{"formula": "trigonal Cd2Si7P7Te2", "sg": "#147", "xc": "r2SCAN+rVV10", "net magnetic moment [μB per atom]": 0.0}
{"formula": "SmMg4Tl5", "sg": "P4/m", "xc": "r2SCAN meta-GGA", "remark": "4f moments left out", "net magnetic moment [μB per atom]": 0.0}
{"formula": "rhombohedral Ca3BiS3I3", "sg": "#166", "xc": "r2SCAN+rVV10", "net magnetic moment [μB per atom]": 0.0}
{"formula": "orthorhombic LaLu2Pt2", "sg": "#62", "xc": "DFT (PBEsol)", "net magnetic moment [μB per atom]": 0.0}